Calculated properties

Within rev-vdW-DF2, the reaction AlH(CH3)I* → AlHI* + CH3* on Al/Cu-terminated η2-CuAl(001) (axes b < c < a) is found to have a d_TS(Al-C), breaking bond of 3.33 Å, a transition-state imaginary-mode wavenumber with immobile slab atoms, sign dropped of 32 cm⁻¹, a net QTAIM charge on the adsorbate in the transition state of -1.36 e and a ZPE difference between transition state and initial state of -0.01 eV.

Within DD-PBE0 on HSE06 geometries, P_Si-S_O in quartz (silica) [P3_221] (charge 0, spin 1/2, about C1 symmetry, nucleus: S with 1 Si at 2.06 Å and 1 P at 2.23 Å, part of the defect, 2.23 Å from the atom with the most spin) (remark: this charge is never the stable one; the isotropic part lacks core polarization) is found to have an isotropic hyperfine parameter a for ³³S of 39.0 MHz and a dipolar part T of the ³³S hyperfine tensor (A∥ = A_iso + 2T) of 40.2 MHz.

Within HSE06 on r²SCAN geometries, a Ga atom (bonded to 4 O; 3.49 Å from the defect) at interstitial H (charge -1; as a hydroxyl; nearest metals Ga at 2.5 Å, Ga at 2.6 Å, In at 2.9 Å, In at 3.1 Å and Ga at 3.3 Å) in amorphous In-Ga oxide (In:Ga = 1:2) (remark: such values missed their lab check; a learned potential made the glass; it may ionize in a larger cell; metals trap two of the electrons, and in HSE06 such forms are almost never as stable as charge +1) is found to have a ⁷¹Ga quadrupolar coupling constant C_Q of 15.2 MHz.

In_Hf-N_O in monoclinic hafnium oxide (charge +1, spin 1/2, on the O site with 3 Hf at a mean 2.08 Å, about C1 symmetry, nucleus: Hf with 7 O at 2.05 to 2.27 Å, 3.08 Å from the atom with the most spin) was studied in hybrid DFT (HSE06), where its Voronoi spin population of the atom equals 0.005 electrons, its site-projected net spin of p character (PAW sphere) equals 0.001 electrons and its d-orbital spin population in the atom's PAW sphere equals 0.004 electrons.